Computed values

Task: estimate the r²SCAN result for Al at the (10-13)[1-210] symmetric tilt grain boundary of hcp Ru (Ru substitutional site, 2.3 Å off the boundary plane, 1 solute/0.67 nm²) (remark: this method missed its lab check).
Answer: dopant or impurity segregation energy, bulk Ru substitutional site as zero (negative if trapped) -0.19 eV